First-principles data

* Ni solute at the Σ19(331)[1-10] STGB in fcc Cu, substituting for Cu, 0.9 solute atoms per nm²: DFT (r2SCAN) (remark: the solute's site lies off the boundary plane) shortest Ni–Cu interatomic distance 2.43 Å, QTAIM (Bader) atomic charge of the Ni solute -0.09 e, solute-induced expansion normal to the boundary (relative to the clean boundary) -0.01 Å